Relaxed structures from a DFT study of these cases:
- In in place of one Ti atom 0.2 Å below the TiN(100) surface
- In in place of one Ti atom 2.2 Å below the TiN(100) surface
- In in place of one Ti atom 4.2 Å below the TiN(100) surface

They can include metastable forms, forms that only their symmetry keeps from distorting, and reference structures, such as a clean host or a free molecule. Many lattices were held, and may come from another functional. Learned potentials proposed many of the starting structures, and made any amorphous part.

A slab (1 In, 48 N and 47 Ti atoms), relaxed in rev-vdW-DF2 with the first 32 atoms held:
96
Lattice="8.4645 0 0 0 8.4645 0 0 0 24.1" pbc="T T F"
N 0 0 5.5
Ti 2.116 0 5.5
N 4.232 0 5.5
Ti 6.348 0 5.5
Ti 0 2.116 5.5
N 2.116 2.116 5.5
Ti 4.232 2.116 5.5
N 6.348 2.116 5.5
N 0 4.232 5.5
Ti 2.116 4.232 5.5
N 4.232 4.232 5.5
Ti 6.348 4.232 5.5
Ti 0 6.348 5.5
N 2.116 6.348 5.5
Ti 4.232 6.348 5.5
N 6.348 6.348 5.5
Ti 0 0 7.616
N 2.116 0 7.616
Ti 4.232 0 7.616
N 6.348 0 7.616
N 0 2.116 7.616
Ti 2.116 2.116 7.616
N 4.232 2.116 7.616
Ti 6.348 2.116 7.616
Ti 0 4.232 7.616
N 2.116 4.232 7.616
Ti 4.232 4.232 7.616
N 6.348 4.232 7.616
N 0 6.348 7.616
Ti 2.116 6.348 7.616
N 4.232 6.348 7.616
Ti 6.348 6.348 7.616
Ti 2.116 0 9.723
Ti 6.348 0.006 9.722
Ti 0 2.116 9.723
N 2.116 2.116 9.739
Ti 4.232 2.116 9.723
N 6.348 2.116 9.739
Ti 2.116 4.232 9.723
N 4.234 4.234 9.741
Ti 6.348 4.226 9.722
N 8.463 4.234 9.741
Ti 0.006 6.349 9.722
N 2.116 6.349 9.739
Ti 4.226 6.349 9.722
N 6.348 6.349 9.706
N 4.234 8.463 9.741
N 8.463 8.463 9.741
N 6.348 0.002 11.827
N 4.234 2.117 11.816
N 8.462 2.117 11.816
N 2.116 4.235 11.816
N 6.348 4.231 11.827
N 0.002 6.349 11.827
N 4.23 6.349 11.827
Ti 6.348 6.349 11.793
N 2.116 8.462 11.816
Ti 2.116 2.116 11.878
Ti 6.348 2.117 11.863
Ti 4.233 4.234 11.872
Ti 8.463 4.234 11.872
Ti 2.116 6.349 11.863
Ti 4.234 8.464 11.872
Ti 8.463 8.463 11.872
Ti 2.116 0.008 13.919
Ti 0.007 2.116 13.919
Ti 4.225 2.116 13.919
Ti 2.116 4.225 13.919
Ti 6.348 4.324 13.946
Ti 4.323 6.349 13.946
N 6.348 6.349 13.919
Ti 8.373 6.349 13.946
Ti 6.348 8.374 13.946
N 2.116 2.116 13.968
N 6.348 2.116 13.967
N 4.237 4.238 13.97
N 8.459 4.238 13.97
N 2.116 6.349 13.967
N 4.237 8.46 13.97
N 8.459 8.46 13.97
Ti 2.116 2.116 15.936
Ti 6.348 2.117 15.933
Ti 4.246 4.246 15.937
Ti 8.45 4.247 15.937
Ti 2.116 6.348 15.933
Ti 8.45 8.45 15.938
Ti 4.246 8.45 15.937
N 6.348 0.078 16.07
N 4.239 2.116 16.1
N 8.458 2.116 16.1
N 2.116 4.239 16.1
N 6.348 4.155 16.07
N 0.077 6.349 16.07
N 4.154 6.349 16.07
N 2.116 8.458 16.1
In 6.347 6.349 17.441

A slab (1 In, 48 N and 47 Ti atoms), relaxed in rev-vdW-DF2 with the first 32 atoms held:
96
Lattice="8.4645 0 0 0 8.4645 0 0 0 24.1" pbc="T T F"
N 0 0 5.5
Ti 2.116 0 5.5
N 4.232 0 5.5
Ti 6.348 0 5.5
Ti 0 2.116 5.5
N 2.116 2.116 5.5
Ti 4.232 2.116 5.5
N 6.348 2.116 5.5
N 0 4.232 5.5
Ti 2.116 4.232 5.5
N 4.232 4.232 5.5
Ti 6.348 4.232 5.5
Ti 0 6.348 5.5
N 2.116 6.348 5.5
Ti 4.232 6.348 5.5
N 6.348 6.348 5.5
Ti 0 0 7.616
N 2.116 0 7.616
Ti 4.232 0 7.616
N 6.348 0 7.616
N 0 2.116 7.616
Ti 2.116 2.116 7.616
N 4.232 2.116 7.616
Ti 6.348 2.116 7.616
Ti 0 4.232 7.616
N 2.116 4.232 7.616
Ti 4.232 4.232 7.616
N 6.348 4.232 7.616
N 0 6.348 7.616
Ti 2.116 6.348 7.616
N 4.232 6.348 7.616
Ti 6.348 6.348 7.616
N 0 0 9.739
Ti 2.118 0.002 9.718
N 4.232 0.001 9.735
Ti 6.346 0.002 9.718
Ti 0 2.116 9.725
N 2.117 2.116 9.735
Ti 4.232 2.116 9.702
N 6.347 2.116 9.735
N 0 4.232 9.739
Ti 2.118 4.23 9.718
N 4.232 4.231 9.735
Ti 6.346 4.23 9.718
Ti 0 6.348 9.726
N 2.116 6.348 9.739
Ti 4.232 6.348 9.725
N 6.348 6.348 9.739
N 0 2.116 11.82
Ti 2.068 2.116 11.84
N 4.232 2.116 11.77
Ti 6.396 2.116 11.84
N 2.113 4.235 11.821
N 6.351 4.235 11.821
Ti 4.232 4.279 11.841
N 0 6.348 11.817
N 4.232 6.348 11.82
Ti 4.232 8.417 11.84
N 2.113 8.461 11.821
N 6.351 8.461 11.821
Ti 0 0.01 11.866
Ti 0 4.222 11.866
Ti 2.126 6.348 11.866
Ti 6.338 6.348 11.866
Ti 0 2.116 13.922
Ti 2.073 4.275 13.93
Ti 6.391 4.275 13.93
Ti 0 6.348 13.915
Ti 4.232 6.348 13.922
Ti 2.072 8.421 13.93
Ti 6.392 8.421 13.93
N 0 0.004 13.976
N 2.06 2.116 13.994
In 4.232 2.115 13.992
N 6.404 2.116 13.994
N 0 4.228 13.976
N 4.232 4.287 13.994
N 2.12 6.348 13.976
N 6.344 6.348 13.976
N 4.232 8.408 13.994
Ti 2.073 2.116 15.99
Ti 6.391 2.116 15.989
Ti 0 4.237 15.961
Ti 4.232 4.275 15.989
Ti 2.11 6.348 15.961
Ti 6.354 6.348 15.961
Ti 4.232 8.421 15.99
Ti 0 8.459 15.961
N 2.112 4.236 16.135
N 6.352 4.236 16.135
N 0 6.348 16.129
N 2.112 8.46 16.135
N 6.352 8.46 16.135
N 0 2.116 16.153
N 4.232 6.348 16.152
N 4.232 2.116 16.267

A slab (1 In, 48 N and 47 Ti atoms), relaxed in rev-vdW-DF2 with the first 32 atoms held:
96
Lattice="8.4645 0 0 0 8.4645 0 0 0 24.1" pbc="T T F"
N 0 0 5.5
Ti 2.116 0 5.5
N 4.232 0 5.5
Ti 6.348 0 5.5
Ti 0 2.116 5.5
N 2.116 2.116 5.5
Ti 4.232 2.116 5.5
N 6.348 2.116 5.5
N 0 4.232 5.5
Ti 2.116 4.232 5.5
N 4.232 4.232 5.5
Ti 6.348 4.232 5.5
Ti 0 6.348 5.5
N 2.116 6.348 5.5
Ti 4.232 6.348 5.5
N 6.348 6.348 5.5
Ti 0 0 7.616
N 2.116 0 7.616
Ti 4.232 0 7.616
N 6.348 0 7.616
N 0 2.116 7.616
Ti 2.116 2.116 7.616
N 4.232 2.116 7.616
Ti 6.348 2.116 7.616
Ti 0 4.232 7.616
N 2.116 4.232 7.616
Ti 4.232 4.232 7.616
N 6.348 4.232 7.616
N 0 6.348 7.616
Ti 2.116 6.348 7.616
N 4.232 6.348 7.616
Ti 6.348 6.348 7.616
Ti 2.116 0.049 9.697
N 4.235 0.003 9.748
N 8.462 0.003 9.748
Ti 0.003 2.116 9.726
Ti 4.229 2.116 9.726
N 6.348 2.116 9.748
Ti 2.116 4.184 9.697
N 4.235 4.23 9.748
Ti 6.348 4.235 9.726
N 8.462 4.23 9.748
N 2.116 6.348 9.659
Ti 4.281 6.348 9.697
Ti 8.416 6.348 9.697
Ti 6.348 8.461 9.726
N 2.116 2.116 9.754
N 6.348 6.348 9.754
N 2.116 0.058 11.839
N 0.005 2.116 11.836
N 4.228 2.116 11.836
N 2.116 4.174 11.839
N 6.348 4.237 11.836
N 4.29 6.348 11.839
N 8.407 6.348 11.839
N 6.348 8.46 11.836
Ti 4.272 0.04 11.887
Ti 8.424 0.04 11.887
Ti 2.116 2.116 11.911
Ti 6.348 2.116 11.886
Ti 4.272 4.192 11.887
Ti 8.424 4.192 11.887
In 2.116 6.348 11.863
Ti 6.348 6.348 11.911
Ti 0.028 2.116 13.95
Ti 4.204 2.116 13.95
Ti 6.348 4.26 13.95
Ti 6.348 8.437 13.95
N 4.234 0.002 14.006
N 8.462 0.002 14.005
Ti 2.116 0.061 13.99
N 2.116 2.116 13.989
N 6.348 2.116 14.003
Ti 2.116 4.171 13.99
N 4.234 4.23 14.005
N 8.462 4.23 14.005
Ti 4.293 6.348 13.99
N 6.348 6.348 13.989
Ti 8.403 6.348 13.99
N 2.116 6.348 14.099
Ti 4.235 0.002 15.985
Ti 8.462 0.003 15.985
Ti 2.116 2.116 15.986
Ti 6.348 2.116 15.971
Ti 4.235 4.229 15.985
Ti 8.462 4.229 15.985
Ti 2.116 6.348 16.044
Ti 6.348 6.348 15.986
N 6.348 0.005 16.15
N 4.237 2.116 16.15
N 8.459 2.116 16.15
N 6.348 4.227 16.15
N 2.116 4.24 16.165
N 0.008 6.348 16.165
N 4.224 6.348 16.165
N 2.116 8.456 16.165
